Simulation summary

Task: estimate the transition-state theory on optB88-vdW//r2SCAN+rVV10 (no better than guessing on published processes) result for the initial uptake of bis(ethylcyclopentadienyl)ruthenium after the inhibitor bis(dimethylamino)dimethylsilane (100 Pa; a full layer wherever it stays) on bare Co(0001) versus methylated amorphous SiO2 (a model of SiOCH), with 2.8 Si-CH3 and 1.4 OH per nm² (precursor at 10 Pa) (remark: r2SCAN+rVV10 missed its lab check on sticking probabilities; first steps on ideal surfaces, not a film's selectivity; one patch of a glass that a learned potential made; the slab may have a lower form; this approach missed its lab check on selectivity; uptake on Co(0001) may be too high; uptake on SiOCH may be too high).
Answer: log10 of the uptake rate ratio of Co(0001) to SiOCH at 150 °C 23.4, log10 of the uptake rate ratio of Co(0001) to SiOCH at 250 °C 18.3 and log10 of the uptake rate ratio of Co(0001) to SiOCH at 350 °C 14.6